Substitutional Ge on the Zr site adjacent to substitutional Mg on the Zr site (GeZr–MgZr) in baddeleyite (zirconia) (charge -1, spin 1/2, about C1 symmetry, nucleus: Zr with 7 O at 2.09 to 2.21 Å, 3.12 Å from the atom with the most spin) was studied in r²SCAN on HSE06 geometries (remark: this charge is never the stable one; the isotropic part is numerically unsure by about 3 MHz; the isotropic part lacks core polarization; in a test radical the isotropic part was over 25% off the all-electron value), where its isotropic ⁹¹Zr HFCC equals 5.05 MHz.